GeAsSe (space group Pnna, #52), substitutional hydrogen on the selenium site | r2SCAN+rVV10 | shortest H–Ge bond length, q = +1: 1.55 angstrom | off-center distance of the H dopant, charge state +1: 0.85 angstrom | shortest H–Ge bond length, q = 0: 1.65 angstrom | off-center distance of the H dopant, charge state 0: 0.83 angstrom | shortest H–Ge bond length, q = -1: 1.56 angstrom | off-center distance of the H dopant, charge state -1: 0.90 angstrom
α-germanium(II) selenide (space group Pnma, #62), substitutional hydrogen on the selenium site | DFT-HSE06 | shortest H–Ge bond length, q = +1: 1.76 angstrom | off-center distance of the H dopant, charge state +1: 0.99 angstrom | shortest H–Ge bond length, q = -1: 1.66 angstrom | off-center distance of the H dopant, charge state -1: 1.25 angstrom